DFT results

formula; space group; case; method; remark; substitution energy [eV]
SiO₂; P1; substitutional gallium on the silicon site (Ga(Si)) (site 2 of 4), 1 in 8; PBEsol; -; 5.81
SrNb3O6; R3m; Y substituting for Sr, 1 in 7; PBE; doubtful: it includes the strain energy of another functional's geometry; -0.53
Ti₈Si₇Ge; P2/m; substitutional gallium on the silicon site (Ga(Si)) (site 5 of 5), 1 in 14; MACE-MPA-0 (machine-learned potential); -; 0.25
Si3GeC4; P-43m; Li substituting for Ge, 1 in 4; PBE; doubtful; 4.00
W2S2SeTe; P3m1; Nb substituting for W (next to 3 S and 3 Te), 1 in 8; r2SCAN+rVV10; doubtful: it includes the strain energy of another functional's geometry; -1.11
GaAs; -; substitutional carbon on the arsenic site (C(As)), 1 in 16; LDA; doubtful: it includes the strain energy of another functional's geometry; 2.41
Hf3Nb2C5; C2/m; N substituting for C (site 3 of 3), 1 in 15; PBEsol; doubtful: it relaxed to a cell whose proportions differ from the given one's by over 8%; -1.60
CdHgZn₂Se₂S₂; Pm; substitutional lithium on the mercury site (Li(Hg)), 1 in 4; r²SCAN; -; -1.32